Calculated properties

Calculations on Rh(NH2)Cl2 + NH3 → Rh(NH2)2Cl + HCl (gas-phase protonolysis) with collision-limit rate theory on ωB97M-V//ωB97X-D3(BJ) (remark: this method missed its lab check on rates; no saddle was found, and the real rate may be far lower; needs a change of spin, so may be far slower; the pair may be trapped as a complex; a second search found a slower path, over a saddle) yield an upper bound on log10(k∞/cm³ molecule⁻¹ s⁻¹) on the singlet surface at 100 °C of -16.5, an upper bound on log10(k∞/cm³ molecule⁻¹ s⁻¹) on the singlet surface at 200 °C of -15.1, an upper bound on log10(k∞/cm³ molecule⁻¹ s⁻¹) on the singlet surface at 300 °C of -14.2 and an upper bound on log10(k∞/cm³ molecule⁻¹ s⁻¹) on the singlet surface at 400 °C of -13.6. With collision-limit rate theory on PW6B95-D3(BJ)//ωB97X-D3(BJ), we obtain for the gas-phase abstraction AlH(CH3)2 + Br → Al(CH3)2 + HBr (remark: no saddle was found, and the real rate may be far lower; the pair may be trapped as a complex) a common logarithm of an upper bound on the second-order rate coefficient in cm³ molecule⁻¹ s⁻¹ at 100 °C in the infinite-pressure limit of -9.4, a common logarithm of an upper bound on the second-order rate coefficient in cm³ molecule⁻¹ s⁻¹ at 200 °C in the infinite-pressure limit of -9.4, a common logarithm of an upper bound on the second-order rate coefficient in cm³ molecule⁻¹ s⁻¹ at 300 °C in the infinite-pressure limit of -9.3 and a common logarithm of an upper bound on the second-order rate coefficient in cm³ molecule⁻¹ s⁻¹ at 400 °C in the infinite-pressure limit of -9.3. With collision-limit rate theory on CCSD(T)//ωB97X-D3(BJ), we obtain for the gas-phase protolysis HfF4 + (CH3)2NNH2 → Hf(CH3N(CH3)NH)F3 + HF (remark: the same calculation in ωB97M-V missed its lab check on rates; no saddle was found, and the real rate may be far lower) a common logarithm of an upper bound on the second-order rate coefficient in cm³ molecule⁻¹ s⁻¹ at 100 °C in the infinite-pressure limit of -15.9, a common logarithm of an upper bound on the second-order rate coefficient in cm³ molecule⁻¹ s⁻¹ at 200 °C in the infinite-pressure limit of -14.7, a common logarithm of an upper bound on the second-order rate coefficient in cm³ molecule⁻¹ s⁻¹ at 300 °C in the infinite-pressure limit of -13.9 and a common logarithm of an upper bound on the second-order rate coefficient in cm³ molecule⁻¹ s⁻¹ at 400 °C in the infinite-pressure limit of -13.4. With collision theory for hard spheres 5 Å across, we obtain for the ligand-exchange pathway from Ga(CH3)F2 + Al(CH3)3 to Ga(CH3)2F + Al(CH3)2F in the gas phase (remark: not checked against measurements; no saddle was found, and the real rate may be far lower; the pair may be trapped as a complex) a common logarithm of an upper bound on the second-order rate coefficient in cm³ molecule⁻¹ s⁻¹ at 100 °C in the infinite-pressure limit of -9.5, a common logarithm of an upper bound on the second-order rate coefficient in cm³ molecule⁻¹ s⁻¹ at 200 °C in the infinite-pressure limit of -9.4, a common logarithm of an upper bound on the second-order rate coefficient in cm³ molecule⁻¹ s⁻¹ at 300 °C in the infinite-pressure limit of -9.4 and a common logarithm of an upper bound on the second-order rate coefficient in cm³ molecule⁻¹ s⁻¹ at 400 °C in the infinite-pressure limit of -9.4. With collision theory for hard spheres 5 Å across, we obtain for the gas-phase oxidative addition RhCp(CO) + GeH4 → RhH(GeH3)Cp(CO) (remark: not checked against measurements; no saddle was found, and the real rate may be far lower; may be far slower at low pressure) a common logarithm of an upper bound on the second-order rate coefficient in cm³ molecule⁻¹ s⁻¹ at 100 °C in the infinite-pressure limit of -9.5, a common logarithm of an upper bound on the second-order rate coefficient in cm³ molecule⁻¹ s⁻¹ at 200 °C in the infinite-pressure limit of -9.5, a common logarithm of an upper bound on the second-order rate coefficient in cm³ molecule⁻¹ s⁻¹ at 300 °C in the infinite-pressure limit of -9.4 and a common logarithm of an upper bound on the second-order rate coefficient in cm³ molecule⁻¹ s⁻¹ at 400 °C in the infinite-pressure limit of -9.4. Calculations on the ligand-exchange pathway from SnCl2 + AlI3 to SnClI + AlClI2 in the gas phase with collision theory for hard spheres 5 Å across (remark: not checked against measurements; no saddle was found, and the real rate may be far lower) yield a common logarithm of an upper bound on the second-order rate coefficient in cm³ molecule⁻¹ s⁻¹ at 100 °C in the infinite-pressure limit of -9.7, a common logarithm of an upper bound on the second-order rate coefficient in cm³ molecule⁻¹ s⁻¹ at 200 °C in the infinite-pressure limit of -9.7, a common logarithm of an upper bound on the second-order rate coefficient in cm³ molecule⁻¹ s⁻¹ at 300 °C in the infinite-pressure limit of -9.6 and a common logarithm of an upper bound on the second-order rate coefficient in cm³ molecule⁻¹ s⁻¹ at 400 °C in the infinite-pressure limit of -9.6. With collision-limit rate theory on r2SCAN-D4//ωB97X-D3(BJ), we obtain for the ligand-exchange pathway from ZrCl4 + In(CH3)3 to Zr(CH3)Cl3 + In(CH3)2Cl in the gas phase (remark: not checked against measurements; no saddle was found, and the real rate may be far lower) a common logarithm of an upper bound on the second-order rate coefficient in cm³ molecule⁻¹ s⁻¹ at 100 °C in the infinite-pressure limit of -12.1, a common logarithm of an upper bound on the second-order rate coefficient in cm³ molecule⁻¹ s⁻¹ at 200 °C in the infinite-pressure limit of -11.4, a common logarithm of an upper bound on the second-order rate coefficient in cm³ molecule⁻¹ s⁻¹ at 300 °C in the infinite-pressure limit of -10.9 and a common logarithm of an upper bound on the second-order rate coefficient in cm³ molecule⁻¹ s⁻¹ at 400 °C in the infinite-pressure limit of -10.6. Calculations on the ligand-exchange pathway from InF3 + SiH2I2 to InF2I + SiH2FI in the gas phase with collision theory for hard spheres 5 Å across (remark: not checked against measurements; no saddle was found, and the real rate may be far lower) yield a common logarithm of an upper bound on the second-order rate coefficient in cm³ molecule⁻¹ s⁻¹ at 100 °C in the infinite-pressure limit of -9.7, a common logarithm of an upper bound on the second-order rate coefficient in cm³ molecule⁻¹ s⁻¹ at 200 °C in the infinite-pressure limit of -9.6, a common logarithm of an upper bound on the second-order rate coefficient in cm³ molecule⁻¹ s⁻¹ at 300 °C in the infinite-pressure limit of -9.6 and a common logarithm of an upper bound on the second-order rate coefficient in cm³ molecule⁻¹ s⁻¹ at 400 °C in the infinite-pressure limit of -9.5. Calculations on the gas-phase ligand exchange ZrH3Cl + AlH3 → ZrH4 + AlH2Cl with collision-limit rate theory on r2SCAN-D4//ωB97X-D3(BJ) (remark: not checked against measurements; no saddle was found, and the real rate may be far lower; the pair may be trapped as a complex) yield a common logarithm of an upper bound on the second-order rate coefficient in cm³ molecule⁻¹ s⁻¹ at 100 °C in the infinite-pressure limit of -18.4, a common logarithm of an upper bound on the second-order rate coefficient in cm³ molecule⁻¹ s⁻¹ at 200 °C in the infinite-pressure limit of -16.5, a common logarithm of an upper bound on the second-order rate coefficient in cm³ molecule⁻¹ s⁻¹ at 300 °C in the infinite-pressure limit of -15.2 and a common logarithm of an upper bound on the second-order rate coefficient in cm³ molecule⁻¹ s⁻¹ at 400 °C in the infinite-pressure limit of -14.3. Calculations on the bimolecular gas-phase abstraction step GeH3 + TiCl4 → GeH3Cl + TiCl3 with collision-limit rate theory on r2SCAN-D4//ωB97X-D3(BJ) (remark: not checked against measurements; no saddle was found, and the real rate may be far lower) yield a common logarithm of an upper bound on the second-order rate coefficient in cm³ molecule⁻¹ s⁻¹ at 100 °C in the infinite-pressure limit of -9.6, a common logarithm of an upper bound on the second-order rate coefficient in cm³ molecule⁻¹ s⁻¹ at 200 °C in the infinite-pressure limit of -9.5, a common logarithm of an upper bound on the second-order rate coefficient in cm³ molecule⁻¹ s⁻¹ at 300 °C in the infinite-pressure limit of -9.5 and a common logarithm of an upper bound on the second-order rate coefficient in cm³ molecule⁻¹ s⁻¹ at 400 °C in the infinite-pressure limit of -9.5. Calculations on the gas-phase reaction Ir(hfac)(CO)2 + CH3OH → Ir(CH3O)(CO)2 + Hhfac (Hhfac: hexafluoroacetylacetone (enol), hfac: hexafluoroacetylacetonate) with collision-limit rate theory on PBE0-D3(BJ)//ωB97X-D3(BJ) (remark: the same calculation in ωB97M-V missed its lab check on rates; no saddle was found, and the real rate may be far lower) yield a common logarithm of an upper bound on the second-order rate coefficient in cm³ molecule⁻¹ s⁻¹ at 100 °C in the infinite-pressure limit of -27.2, a common logarithm of an upper bound on the second-order rate coefficient in cm³ molecule⁻¹ s⁻¹ at 200 °C in the infinite-pressure limit of -23.0, a common logarithm of an upper bound on the second-order rate coefficient in cm³ molecule⁻¹ s⁻¹ at 300 °C in the infinite-pressure limit of -20.2 and a common logarithm of an upper bound on the second-order rate coefficient in cm³ molecule⁻¹ s⁻¹ at 400 °C in the infinite-pressure limit of -18.3. With collision-limit rate theory on PBE0-D3(BJ)//ωB97X-D3(BJ), we obtain for the ligand-exchange pathway from Sc(CH3)2Br + Al(CH3)3 to Sc(CH3)3 + Al(CH3)2Br in the gas phase (remark: not checked against measurements; no saddle was found, and the real rate may be far lower; the pair may be trapped as a complex) a common logarithm of an upper bound on the second-order rate coefficient in cm³ molecule⁻¹ s⁻¹ at 100 °C in the infinite-pressure limit of -18.5, a common logarithm of an upper bound on the second-order rate coefficient in cm³ molecule⁻¹ s⁻¹ at 200 °C in the infinite-pressure limit of -16.4, a common logarithm of an upper bound on the second-order rate coefficient in cm³ molecule⁻¹ s⁻¹ at 300 °C in the infinite-pressure limit of -15.0 and a common logarithm of an upper bound on the second-order rate coefficient in cm³ molecule⁻¹ s⁻¹ at 400 °C in the infinite-pressure limit of -14.0.